| compound | space group | system | functional | remark | result |
|---|---|---|---|---|---|
| InSe/Ga2Te3 heterobilayer with polar α-In2Se3-type Ga2Te3 | - | 1×1 on 1×1 cells, the polar layer strained to fit, the polar layer's dipole away from InSe, which lies on its sixfold side | HSE06 on r2SCAN+rVV10 geometries | not checked against measurements | theoretical E_gap 0.6 eV |
| clean (100)-oriented MgO surface | - | N atom (bonded to 2 C and Hf, and to Mg of the surface; N-C 1.46 Å, N-Hf 2.07 Å, N-surface Mg 2.42 Å) of intact adsorbed Hf(NMe2)4, coverage 0.71 per nm² | HSE06 ΔSCF on r2SCAN+rVV10 geometries | its lab check passed, but had no case like this | N 1s binding energy (referenced to the vacuum level of the adsorbate-free surface, calibrated to one measured line) 402.82 eV |
| ferroelectric orthorhombic hafnium(IV) oxide | - | oxygen-site carbon paired with a hydrogen interstitial defect (C_O–H_i), in its lowest form at each charge | DD-r2SCAN | not checked against measurements | Ω_rel for q = +1 with EF at the valence-band maximum 6.2 Å3; relaxation volume in charge state +1 with the Fermi level at the conduction band minimum 8.1 Å3; gradient of formation energy against tensile biaxial strain, (001) plane, charge +1, p-type limit (EF at VBM) -91 meV/%; strain coefficient of the formation energy for uniaxial stress along [100], tension positive, charge state q = +1, EF = VBM 14 meV/% |
| gaseous tris(N,N'-diisopropylformamidinato)indium (In(iPr-fmd)3) | - | C atom (bonded to 3 H and C; one of 12 alike), isolated molecule | r2SCAN ΔSCF on r2SCAN+rVV10 geometries | its lab check passed, but lacked some of these elements | C 1s core-electron binding energy (CEBE) relative to vacuum after calibration to a single measured line 289.81 eV; C 1s CLS relative to C coordinated to 4 H in an isolated CH4 molecule -1.03 eV; initial-state C 1s chemical shift referenced to C bonded to 4 H atoms in the free CH4 molecule 0.00 eV; C 1s BE shift due to final-state effects, referenced to C with 4 bonded H neighbors in CH4 vapor -1.03 eV |
| bare (001) surface of C54-TiSi2 | - | C atom (bonded to H, 2 C and Hf; one of 2 alike) of intact adsorbed HfCp(NMe2)3, coverage 0.64 per nm² | PBEsol ΔSCF on r2SCAN+rVV10 geometries | not checked against measurements; the thin slab distorts; the surface is metastable, as it has a lower form; partly dissociated, with a bond stretched by over 18% | core-level C 1s binding-energy shift (relative to C bonded to H, 2 C and Hf in gaseous HfCp(NMe2)3, after adding the adsorbate-free surface's work function) -1.71 eV |
| non-crystalline InGaZnO4 | - | Zn atom (bonded to 4 O at 1.90 to 2.05 Å), defect-free, quenched sample 7 | HSE06 on r2SCAN geometries | such values missed their lab check; a learned potential made the glass; the sign means little, as η is near 1 | ⁶⁷Zn quadrupole coupling constant (C_Q) 19.6 MHz |
| amorphous multicomponent oxide with In, Ga and Zn cations in a mole ratio of 1:1:4 | - | O atom (bonded to 1 In, 1 Ga and 2 Zn; to 1 In, 1 Ga and 1 Zn without the defect; 2.76 Å from the defect) at interstitial H (charge -1; as H on metal; nearest metals Zn at 1.7 Å, In at 2.0 Å, Zn at 2.4 Å, Zn at 3.1 Å and Ga at 3.3 Å) | HSE06 on r2SCAN geometries | such values missed their lab check; a learned potential made the glass; usually not the lowest form at this charge | ¹⁷O quadrupole coupling constant (C_Q) 4.31 MHz |
| neutral Ne atom interacting with a neutral Os atom in vacuum | - | lowest electronic state found, head-on collision, by centre-of-mass energy | scalar-relativistic ωB97M-V | not checked against measurements | minimum interatomic separation R_min in a collision at 300 eV 0.725 Å; minimum interatomic separation R_min in a collision at 1000 eV 0.518 Å; minimum interatomic separation R_min in a collision at 3000 eV 0.3542 Å |
| gas-phase electron-impact dissociative ionization e + Os(OH)2 → Os(OH)⁺ + OH + 2e | - | - | PBE0-D3(BJ)//ωB97X-D3(BJ) | not checked against measurements; a ground state's spin is unsure | thermodynamic threshold (T = 0 K) 12.52 eV |
| neutral Ge atom interacting with a neutral Os atom in vacuum | - | lowest electronic state found, spin-unrestricted | scalar-relativistic r2SCAN | - | total spin squared ⟨S²⟩ at an interatomic distance of 1.4 Å 2.02; total spin squared ⟨S²⟩ at an interatomic distance of 1.5 Å 2.02; total spin squared ⟨S²⟩ at an interatomic distance of 1.6 Å 2.02; total spin squared ⟨S²⟩ at an interatomic distance of 1.8 Å 2.03; total spin squared ⟨S²⟩ at an interatomic distance of 2 Å 2.08 |
| Sc/Ta co-doped tetragonal ZrO2 (P42/nmc) with 6.25% Sc and 6.25% Ta on the cation sites | - | stress-free, one quasi-random Zr28Sc2Ta2O64 cell | DFT (LDA) | not checked against measurements | mean electronic dielectric constant 5.60 |
| splitting of the silicon–hydrogen bond of Si(SiH3)(OH)2–H (a cluster mimicking silicon) by the F⁻ anion in water | - | 3 further explicit waters, etchant at 1 mol/L, associative path | ωB97M-V/SMD//B3LYP-D4 | this method missed its lab check | electronic energy of the post-reactive complex measured from the reactants at infinite separation -108.5 kJ mol⁻¹ |
| gaseous RuH2(acac)2(CO) | - | acac: acetylacetonate | ωB97X-D3(BJ) | a species has a lower, rearranged form | electric dipole magnitude 3.10 D |
| Σ9 (111)/(-1-15)[1-10] asymmetric tilt grain boundary in fluorite CoSi2 | - | - | r2SCAN + Landauer transport | this method missed its lab check on pure metals' clean boundaries | AR 1.72 fΩ m²; mean probability of electron backscattering into the (111) grain for incidence from that grain 59.0 %; mean probability of electron backscattering into the (-1-15) grain for incidence from that grain 57.5 %; ballistic Landauer conductance per unit area 0.3380 ×10¹⁵ S/m² |
| β-gallium sesquioxide | C2/m | oxygen monovacancy (V_O), threefold (two octahedral Ga neighbors) O site, charge +2, no free-carrier scattering, 1e20 defects/cm³ | PBEsol (partly with r2SCAN force constants) + T-matrix and Boltzmann transport | the same calculation in r2SCAN missed its lab check on dopants that give free carriers; the defect's scattering is probably a little low; the longest shear waves are probably too slow; a lower structure may have been missed; this charge state may not be the stable one | mean defect-induced phonon scattering rate at 1 THz 2.7 ns⁻¹ |
| amorphous multicomponent oxide with In, Ga and Zn cations in a mole ratio of 2:1:1 | - | In atom (bonded to 5 O; 3.10 Å from the defect) at interstitial H (charge -1; as H on metal; nearest metals Ga at 1.8 Å, In at 2.0 Å, Zn at 2.5 Å, In at 3.1 Å and Ga at 3.2 Å) | HSE06 on r2SCAN geometries | such values missed their lab check, which had only other elements; a learned potential made the glass; usually not the lowest form at this charge; the sign means little, as η is near 1 | ¹¹⁵In quadrupolar coupling constant C_Q 229 MHz |